{"formula": "GaVO4", "sg": "Pnc2", "xc": "SevenNet-0+D3(BJ) (machine-learned potential)", "shear modulus (Hill average) [GPa]": 50.51, "Young's modulus (Hill average) [GPa]": 137.7, "Poisson's ratio (Hill average)": 0.363}
{"formula": "ordered WAl₀.₅In₀.₅O₄", "sg": "No. 8", "xc": "PET-OMat-S (machine-learned potential)", "remark": "doubtful", "shear modulus (Hill average) [GPa]": 94.36, "Young's modulus (Hill average) [GPa]": 244.2, "highest zone-centre vibration of the computed cell [cm⁻¹]": 793.5, "energy of mixing from WAlO4 and WInO4 in the C2/m structure [meV/atom]": 8.132, "Poisson's ratio (Hill average)": 0.294, "longitudinal speed of sound in a polycrystal [km/s]": 6.505}
{"formula": "ordered Cs₀.₅K₀.₅LiCdO₂", "sg": "No. 8", "xc": "r2SCAN meta-GGA", "shear modulus (Hill average) [GPa]": 14.76, "Young's modulus (Hill average) [GPa]": 40.35, "energy of mixing from CsLiCdO2 and KLiCdO2 in the C2/m structure [meV/atom]": 11.91, "Poisson's ratio (Hill average)": 0.367, "longitudinal speed of sound in a polycrystal [km/s]": 3.829, "transverse speed of sound in a polycrystal [km/s]": 1.756}
{"formula": "ordered Zr₃Se₁.₅S₀.₅", "sg": "No. 38", "xc": "PET-MAD-S 1.6 (machine-learned potential)", "shear modulus (Hill average) [GPa]": 41.40, "Young's modulus (Hill average) [GPa]": 105.9, "highest zone-centre vibration of the computed cell [cm⁻¹]": 274.1, "energy of mixing from Zr3Se2 and Zr3S2 in the I4/mmm structure [meV/atom]": 8.941, "Poisson's ratio (Hill average)": 0.279, "longitudinal speed of sound in a polycrystal [km/s]": 4.647}
{"formula": "Zr₂RuRh", "sg": "No. 38", "xc": "PET-OMAD-S (machine-learned potential)", "shear modulus (Hill average) [GPa]": 55.13, "Young's modulus (Hill average) [GPa]": 149.3, "highest zone-centre vibration of the computed cell [cm⁻¹]": 233.8, "Poisson's ratio (Hill average)": 0.354, "longitudinal speed of sound in a polycrystal [km/s]": 5.135, "transverse speed of sound in a polycrystal [km/s]": 2.441}
{"formula": "ordered In₀.₅Al₀.₂₅Ga₀.₂₅S", "sg": "No. 5", "xc": "PET-OMat-S (machine-learned potential)", "shear modulus (Hill average) [GPa]": 7.08, "Young's modulus (Hill average) [GPa]": 18.32, "highest zone-centre vibration of the computed cell [cm⁻¹]": 445.4, "energy of mixing from InAlS2 and InGaS2 in the P-1 structure [meV/atom]": 1.363, "Poisson's ratio (Hill average)": 0.293, "longitudinal speed of sound in a polycrystal [km/s]": 2.598}
{"formula": "Ti₄Ru₂NiPtBi₄", "sg": "No. 82", "xc": "MACE-MPA-0 (machine-learned potential)", "shear modulus (Hill average) [GPa]": 27.45, "Young's modulus (Hill average) [GPa]": 76.47, "highest zone-centre vibration of the computed cell [cm⁻¹]": 216.3, "energy of mixing from Ti2RuNiBi2 and Ti2RuPtBi2 in the I-42d structure [meV/atom]": -2.346, "Poisson's ratio (Hill average)": 0.393, "longitudinal speed of sound in a polycrystal [km/s]": 3.927}
{"formula": "SrCa₂Ga₂", "sg": "No. 139", "xc": "PET-MAD-S 1.6 (machine-learned potential)", "shear modulus (Hill average) [GPa]": 15.94, "Young's modulus (Hill average) [GPa]": 41.08, "elastic constant C11 [GPa]": 41.42, "elastic constant C12 [GPa]": 25.78, "elastic constant C13 [GPa]": 22.58, "elastic constant C33 [GPa]": 73.40}
{"formula": "TaNbRu", "sg": "Fmm2", "xc": "MACE-MPA-0 (machine-learned potential)", "shear modulus (Hill average) [GPa]": 69.43, "Young's modulus (Hill average) [GPa]": 190.5, "energy of mixing from Ta2Ru and Nb2Ru in the I4/mmm structure [meV/atom]": -12.22, "Poisson's ratio (Hill average)": 0.372, "longitudinal speed of sound in a polycrystal [km/s]": 5.230, "transverse speed of sound in a polycrystal [km/s]": 2.360}
{"formula": "LuCuO₂", "sg": "No. 166", "xc": "MACE-MPA-0 (machine-learned potential)", "shear modulus (Hill average) [GPa]": 42.58, "Young's modulus (Hill average) [GPa]": 115.2, "elastic constant C11 [GPa]": 198.0, "elastic constant C12 [GPa]": 71.84, "elastic constant C13 [GPa]": 92.78, "elastic constant C33 [GPa]": 280.9}
{"formula": "MgVO₃", "sg": "No. 63", "xc": "DFT (PBEsol)", "shear modulus (Hill average) [GPa]": 34.61, "Young's modulus (Hill average) [GPa]": 94.40, "largest spin moment on one atom [μB]": 0.754, "Poisson's ratio (Hill average)": 0.364}
{"formula": "KGaPH", "sg": "No. 156", "xc": "MACE-MPA-0 (machine-learned potential)", "shear modulus (Hill average) [GPa]": 20.27, "Young's modulus (Hill average) [GPa]": 51.91, "elastic constant C11 [GPa]": 81.35, "elastic constant C12 [GPa]": 24.33, "elastic constant C13 [GPa]": 25.52, "elastic constant C33 [GPa]": 50.07}
{"formula": "CrCoNiPt", "sg": "No. 47", "xc": "HISS", "remark": "doubtful", "shear modulus (Hill average) [GPa]": 49.57, "Young's modulus (Hill average) [GPa]": 132.5, "Poisson's ratio (Hill average)": 0.337, "longitudinal speed of sound in a polycrystal [km/s]": 4.334, "transverse speed of sound in a polycrystal [km/s]": 2.149, "elastic Debye temperature [K]": 297.2}
{"formula": "Sc2AlIn3N6", "sg": "P31m", "xc": "DFT (PBEsol)", "shear modulus (Hill average) [GPa]": 54.80, "Young's modulus (Hill average) [GPa]": 146.5, "highest zone-centre vibration of the computed cell [cm⁻¹]": 657.4, "energy of mixing from AlInN2 and ScInN2 in the P3m1 structure [meV/atom]": -4.345, "Poisson's ratio (Hill average)": 0.336, "longitudinal speed of sound in a polycrystal [km/s]": 6.447}
{"formula": "Mn3FePdNi5", "sg": "Pmm2", "xc": "SevenNet-l3i5 (machine-learned potential)", "remark": "doubtful: it relaxed to a cell whose proportions differ from the given one's by over 8%", "shear modulus (Hill average) [GPa]": 51.21, "Young's modulus (Hill average) [GPa]": 138.0, "highest zone-centre vibration of the computed cell [cm⁻¹]": 283.2, "energy of mixing from Fe4PdNi5 and Mn4PdNi5 in the Pmmm structure [meV/atom]": 18.44, "Poisson's ratio (Hill average)": 0.347, "longitudinal speed of sound in a polycrystal [km/s]": 5.010}
{"formula": "Sc₃AuO₆", "sg": "No. 2", "xc": "MACE-MPA-0 (machine-learned potential)", "shear modulus (Hill average) [GPa]": 61.22, "Young's modulus (Hill average) [GPa]": 159.6, "Poisson's ratio (Hill average)": 0.304, "longitudinal speed of sound in a polycrystal [km/s]": 6.028, "transverse speed of sound in a polycrystal [km/s]": 3.200, "elastic Debye temperature [K]": 466.6}